Simulation summary

With HSE06+rVV10 on r2SCAN+rVV10 geometries, we obtain for single Li atom on freestanding 1H-phase WS2 monolayer with two S vacancies on opposite faces at nearest sites (remark: the same calculation in r2SCAN+rVV10 missed its lab check; the path crosses beside the opening) a saddle-point energy for permeation relative to the free atom of 2.65 eV and a transition-state energy for passing through the sheet, relative to an adatom on the pristine sheet of 4.07 eV. With RPBE-D3(0) on r2SCAN+rVV10 geometries, we obtain for a single Se atom on a freestanding h-BN monolayer with one N vacancy (the relaxed defect's two sides differ, and one is called the upper) (remark: r2SCAN+rVV10 missed the one such barrier measured; partly strain, at r2SCAN+rVV10's lattice constant) a saddle-point energy for passage through the sheet relative to the isolated atom of -0.87 eV and an energy relative to an adatom on the pristine sheet (at the transition state for passing through) of -0.46 eV. Calculations on isolated Mn atom on a suspended pristine InSe monolayer with r2SCAN+rVV10 (remark: this method missed its lab check; the top is a crossing of two electronic states; may not be converged) yield a saddle-point energy for permeation relative to the free atom of -0.54 eV and an E_TS for penetration vs. bulk Mn of 2.91 eV. With RPBE on r2SCAN+rVV10 geometries, we obtain for one Ti atom on free-standing monolayer 1T-TiS2 with one S vacancy in the upper face (remark: the same calculation in r2SCAN+rVV10 missed its lab check) a saddle-point energy for permeation relative to the free atom of -3.45 eV and a transition-state energy for passing through the sheet, relative to an adatom on the pristine sheet of 1.88 eV. Calculations on one Nb atom on substrate-free graphene with a complex of one C vacancy and 3 N substitutionals on its rim sites with HSE06+rVV10 on r2SCAN+rVV10 geometries (remark: the same calculation in r2SCAN+rVV10 missed its lab check; the saddle is unconfirmed) yield a saddle-point energy for permeation relative to the free atom of -3.15 eV and a transition-state energy for passing through the sheet, relative to an adatom on the pristine sheet of -1.95 eV. With HSE06+rVV10 on r2SCAN+rVV10 geometries, we obtain for isolated Sr atom on defective free-standing ML 1T-SnS2 (one V_S, upper S sublayer) (remark: the same calculation in r2SCAN+rVV10 missed its lab check; the highest hop lies on one face, not in the crossing) a saddle-point energy for permeation relative to the free atom of -3.05 eV and a transition-state energy for passing through the sheet, relative to an adatom on the pristine sheet of 0.71 eV. Calculations on one Li atom on free-standing monolayer 1T-ZrS2 with two S vacancies, one in each face and as close as they can be with rev-vdW-DF2 on r2SCAN+rVV10 geometries (remark: the same calculation in r2SCAN+rVV10 missed its lab check; the empty opening is metastable) yield a saddle-point energy for permeation relative to the free atom of -1.20 eV and a transition-state energy for passing through the sheet, relative to an adatom on the pristine sheet of 1.82 eV. With HSE06+rVV10 on r2SCAN+rVV10 geometries, we obtain for one Re atom on free-standing graphene with a four-atom hole (one C and its three neighbours) whose 6 rim atoms each carry one H (remark: the same calculation in r2SCAN+rVV10 missed its lab check; a second code binds it more weakly) a saddle-point energy for permeation relative to the free atom of -1.01 eV. Calculations on Ir adatom on free-standing single-layer 1H-MoS2 containing three empty S columns about one ring with r2SCAN+rVV10 (remark: this method missed its lab check; may not be converged) yield a saddle-point energy for permeation relative to the free atom of -6.43 eV, an E_TS for penetration vs. bulk Ir of 1.16 eV and a transition-state energy for passing through the sheet, relative to an adatom on the pristine sheet of -3.23 eV. With r2SCAN+rVV10, we obtain for Li adatom on freestanding pristine 1H-MoS2 monolayer, biaxially stretched by 2% (remark: this method missed its lab check; the saddle is unconfirmed) a saddle-point energy for permeation relative to the free atom of 1.62 eV and an E_TS for penetration vs. bulk Li of 3.24 eV. With RPBE on r2SCAN+rVV10 geometries, we obtain for one iridium atom on free-standing monolayer 1H-MoSe2 with a vacancy of one molybdenum and three of its selenium neighbours (cut from the upper face) (remark: the same calculation in r2SCAN+rVV10 missed its lab check; the top is a crossing of two electronic states) a saddle-point energy for permeation relative to the free atom of -6.77 eV and a transition-state energy for passing through the sheet, relative to an adatom on the pristine sheet of -4.58 eV. Calculations on Y single atom + 2 V_S2 (adjacent columns) in free-standing 1H-WS2 monolayer with HSE06+rVV10 on r2SCAN+rVV10 geometries (remark: the same calculation in r2SCAN+rVV10 missed its lab check) yield a saddle-point energy for permeation relative to the free atom of -2.32 eV and a transition-state energy for passing through the sheet, relative to an adatom on the pristine sheet of -0.48 eV. Calculations on isolated Nb atom on a suspended pristine GaSe monolayer with HSE06+rVV10 on r2SCAN+rVV10 geometries (remark: the same calculation in r2SCAN+rVV10 missed its lab check; the top is a crossing of two electronic states; the highest hop lies on one face, not in the crossing) yield a saddle-point energy for permeation relative to the free atom of -1.33 eV. Calculations on one Nb atom on a free-standing 1H-MoS2 sheet with an O impurity on one S site of the upper surface with RPBE on r2SCAN+rVV10 geometries (remark: the same calculation in r2SCAN+rVV10 missed its lab check) yield a saddle-point energy for permeation relative to the free atom of -0.19 eV and a transition-state energy for passing through the sheet, relative to an adatom on the pristine sheet of 1.97 eV. Calculations on one W atom on free-standing monolayer 1H-MoS2 with two neighbouring S vacancies in the upper face with rev-vdW-DF2 on r2SCAN+rVV10 geometries (remark: the same calculation in r2SCAN+rVV10 missed its lab check) yield a saddle-point energy for permeation relative to the free atom of -3.26 eV and a transition-state energy for passing through the sheet, relative to an adatom on the pristine sheet of -1.12 eV. Calculations on a single Pt atom on free-standing graphene with a V4 pore formed by removing a C atom together with its three nearest neighbours, 6 rim atoms each capped by one H with r2SCAN+rVV10 (remark: this method missed its lab check; an electronic state is unsure) yield a saddle-point energy for permeation relative to the free atom of -2.48 eV, an E_TS for penetration vs. bulk Pt of 3.63 eV and a transition-state energy for passing through the sheet, relative to an adatom on the pristine sheet of -0.73 eV. Calculations on single Pd atom on freestanding pristine monolayer MoS2 in the 1H phase with rev-vdW-DF2 on r2SCAN+rVV10 geometries (remark: the same calculation in r2SCAN+rVV10 missed its lab check; the top is a crossing of two electronic states) yield a saddle-point energy for permeation relative to the free atom of 3.20 eV. Calculations on single K atom on freestanding 1H-phase MoSe2 monolayer with two Se vacancies on opposite faces at nearest sites with RPBE on r2SCAN+rVV10 geometries (remark: the same calculation in r2SCAN+rVV10 missed its lab check; the highest hop lies on one face, not in the crossing) yield a saddle-point energy for permeation relative to the free atom of 3.41 eV and a transition-state energy for passing through the sheet, relative to an adatom on the pristine sheet of 4.28 eV. Calculations on a single Sb adatom on suspended graphene with a six-atom vacancy formed by removing one hexagonal ring with RPBE on r2SCAN+rVV10 geometries (remark: the same calculation in r2SCAN+rVV10 missed its lab check; the saddle is unconfirmed) yield a saddle-point energy for permeation relative to the free atom of -5.20 eV and a transition-state energy for passing through the sheet, relative to an adatom on the pristine sheet of -5.29 eV. Calculations on one Sr atom on free-standing pristine monolayer 1T-ZrS2 with r2SCAN+rVV10 (remark: this method missed its lab check; may not be converged) yield a saddle-point energy for permeation relative to the free atom of 1.43 eV and an E_TS for penetration vs. bulk Sr of 3.41 eV. Calculations on Al/GaSe monolayer with one upper-face Se monovacancy (one Al atom, no substrate) with r2SCAN+rVV10 (remark: this method missed its lab check; may not be converged) yield a saddle-point energy for permeation relative to the free atom of -0.43 eV, an E_TS for penetration vs. bulk Al of 3.30 eV and a transition-state energy for passing through the sheet, relative to an adatom on the pristine sheet of 0.36 eV. Calculations on Mo adatom on freestanding pristine 1H-WSe2 monolayer, biaxially stretched by 2% with HSE06+rVV10 on r2SCAN+rVV10 geometries (remark: the same calculation in r2SCAN+rVV10 missed its lab check; the top is a crossing of two electronic states) yield a saddle-point energy for permeation relative to the free atom of 0.02 eV. With RPBE on r2SCAN+rVV10 geometries, we obtain for one Y atom on free-standing graphene with a single C vacancy whose 3 rim atoms are replaced by N (remark: the same calculation in r2SCAN+rVV10 missed its lab check; the highest hop lies on one face, not in the crossing) a saddle-point energy for permeation relative to the free atom of -2.32 eV and a transition-state energy for passing through the sheet, relative to an adatom on the pristine sheet of -1.37 eV. With rev-vdW-DF2 on r2SCAN+rVV10 geometries, we obtain for single Co atom on freestanding h-BN monolayer with a 21.8° tilt grain boundary of pentagon-heptagon (5-7) pairs containing N-N bonds (remark: the same calculation in r2SCAN+rVV10 missed its lab check; the highest hop lies on one face, not in the crossing) a saddle-point energy for permeation relative to the free atom of 0.38 eV and a transition-state energy for passing through the sheet, relative to an adatom on the pristine sheet of 0.94 eV. Calculations on single K atom on freestanding pristine monolayer 1T-PtSe2 with rev-vdW-DF2 on r2SCAN+rVV10 geometries (remark: the same calculation in r2SCAN+rVV10 missed its lab check; may not be converged) yield a saddle-point energy for permeation relative to the free atom of 2.63 eV. Calculations on isolated Ga atom on defective free-standing ML 1T-ZrS2 (one V_S, upper S sublayer) with rev-vdW-DF2 on r2SCAN+rVV10 geometries (remark: the same calculation in r2SCAN+rVV10 missed its lab check) yield a saddle-point energy for permeation relative to the free atom of 0.00 eV and a transition-state energy for passing through the sheet, relative to an adatom on the pristine sheet of 2.52 eV. Calculations on one Ta atom on free-standing pristine monolayer 1H-WS2 with r2SCAN+rVV10 (remark: this method missed its lab check) yield a saddle-point energy for permeation relative to the free atom of -0.40 eV and an E_TS for penetration vs. bulk Ta of 7.90 eV. With rev-vdW-DF2 on r2SCAN+rVV10 geometries, we obtain for one Sb adatom on freestanding monolayer h-BN with a ring vacancy of six atoms whose 6 edge atoms each bear one H (remark: the same calculation in r2SCAN+rVV10 missed its lab check) a saddle-point energy for permeation relative to the free atom of 1.38 eV and a transition-state energy for passing through the sheet, relative to an adatom on the pristine sheet of 1.55 eV. Calculations on one W atom on free-standing monolayer 1H-NbS2 with one S vacancy in the upper face with RPBE on rev-vdW-DF2 geometries (remark: the same calculation in r2SCAN+rVV10 missed its lab check) yield a saddle-point energy for permeation relative to the free atom of -4.20 eV and a transition-state energy for passing through the sheet, relative to an adatom on the pristine sheet of 2.07 eV. Calculations on Cu single atom + 2 V_S2 (adjacent columns) in free-standing 1H-MoS2 monolayer with HSE06+rVV10 on r2SCAN+rVV10 geometries (remark: the same calculation in r2SCAN+rVV10 missed its lab check) yield a saddle-point energy for permeation relative to the free atom of -1.78 eV and a transition-state energy for passing through the sheet, relative to an adatom on the pristine sheet of -0.41 eV. With RPBE on r2SCAN+rVV10 geometries, we obtain for one Sc atom on substrate-free graphene with a complex of one C vacancy and 3 N substitutionals on its rim sites (remark: the same calculation in r2SCAN+rVV10 missed its lab check; the saddle is unconfirmed; an electronic state is unsure) a saddle-point energy for permeation relative to the free atom of -3.28 eV and a transition-state energy for passing through the sheet, relative to an adatom on the pristine sheet of -2.42 eV. With HSE06+rVV10 on r2SCAN+rVV10 geometries, we obtain for one Hf atom on free-standing monolayer 1H-MoS2 with O in place of one S of the upper face (remark: the same calculation in r2SCAN+rVV10 missed its lab check) a saddle-point energy for permeation relative to the free atom of -2.45 eV and a transition-state energy for passing through the sheet, relative to an adatom on the pristine sheet of 0.19 eV.